Calculated properties

HSE06 gives RhLiKCl$_6$ (P312) a theoretical min. direct gap of 1.37 eV.
HSE06 gives ZnNi$_2$O$_5$ (C2/m) a magnitude of the largest Ni magnetic moment within atomic spheres of 1.42 μ_B and a magnitude of the largest O magnetic moment within atomic spheres of 0.42 μ_B.